With r2SCAN, we obtain for a Mn-on-Ti substitution (Mn_Ti) in tetragonal titanium disulfide (I41/amd) (site fraction 1/8) a substitutional energy of 2.34 eV.